First-principles data

crystal; space group; system; theory; result
orthorhombic GaTa; No. 63; -; r2SCAN meta-GGA; "lattice constant a 3.499 Å; lattice constant b 9.893 Å; cell parameter along the c axis 3.737 Å; density ρ 12.87 g/cm^3; avg. NN distance r_NN 2.517 Å"
tetragonal ordered Mg0.5Zn0.5S; No. 115; +1% biaxial strain parallel to (001); r2SCAN meta-GGA; "lattice constant a 3.935 Å; cell parameter along the c axis 5.467 Å; density ρ 3.017 g/cm^3; avg. NN distance r_NN 2.378 Å; minimum first-shell distance around Zn 2.359 Å; longest Zn–neighbour distance in the first coordination sphere 2.359 Å"
tetragonal Ge4S2SeTe; No. 119; under 1.5 GPa pressure; r2SCAN meta-GGA; "lattice constant a 5.591 Å; cell parameter along the c axis 11.08 Å; density ρ 5.380 g/cm^3; avg. NN distance r_NN 2.688 Å; average nearest-neighbor distance at the 6-coordinate Ge site 2.789 Å"
monoclinic AgCuSc2Se4; No. 8; -; r2SCAN meta-GGA; "lattice constant a 14.91 Å; lattice constant b 3.944 Å; cell parameter along the c axis 6.795 Å; density ρ 5.378 g/cm^3; avg. NN distance r_NN 2.560 Å; conventional-cell β 116.9 degrees"